Simulation summary

GeSe2 with an amorphous structure, reaction Ge-Se + HF → Ge-F + H-Se of one molecule with one Ge-Se bond, empty glass, r(Ge–Se) = 2.4 Å, one bond chosen for a low product energy, attacked GeSe_4, leaving SeGe_2, angle to the bond 79° by r²SCAN+rVV10 (remark: a learned potential made the glass) => net Bader charge of the germanium atom under attack 0.99 e, net atomic charge of the leaving Se from Bader analysis -0.50 e